r2SCAN+rVV10 run on HNMe2 adsorbed on TiN(111), with a full layer of O in the places of the next N, and H on one O in three, molecular adsorbate, areal density 1.08 nm⁻² (remark: an idealized termination; at best metastable, as a reacted form is lower in r2SCAN+rVV10) finished: substrate deformation energy E_def,sub = 0.70 eV, adsorbate deformation energy = 0.04 eV, interaction energy between the deformed adsorbate and the deformed surface = -1.71 eV, nonlocal dispersion component of E_ads = -0.27 eV
DFT-r2SCAN run on NiSi (space group Pnma, no. 62), unsupported Ø 0.57 nm nanowire with [001] axial orientation, made, wire stoichiometry Ni₆Si₆, 12 atoms in the 1D unit cell, temperature 300 K, axial current flow (remark: not checked against measurements; partly reconstructed from the ideal cut; magnetic here, unlike the bulk, perhaps spuriously; functionals differ widely on its moments; its moments gain little, and may vanish with more k-points) finished: ballistic conductance Gb = 1.13 G₀, area-normalized ballistic conductance = 0.343 ×10¹⁵ S/m², Sharvin conductance per unit area relative to the bulk value = 0.682, σ/σ_bulk in the constant relaxation time approximation with τ = τ_bulk = 0.285, G↑/(G↑ + G↓) in the ballistic limit (↑ = majority spin) = 55 %